Simulation summary

transition-state theory on rev-vdW-DF2//r²SCAN+rVV10 (no better than guessing on published processes) run on bare Cu(111) as against amorphous SiO2 with 4.1 × 10¹⁴ OH/cm², initial uptake of tetrakis(tert-butoxo)hafnium after the inhibitor (dimethylamino)trimethylsilane (100 Pa; a full layer wherever it stays), precursor at 10 Pa (remark: this method missed its lab check on sticking probabilities; first steps on ideal surfaces, not a film's selectivity; one patch of a glass that a learned potential made; the limits are for a further step that takes 1 s or no time; the slab has a lower form; this approach missed its lab check on selectivity; uptake on SiO2 is rough) finished: log10 uptake-rate ratio, Cu(111) over SiO2, at 250 °C (lower bound) = 22.2, upper bound on log10 of the uptake-rate ratio, Cu(111) to SiO2, at 250 °C = 25.1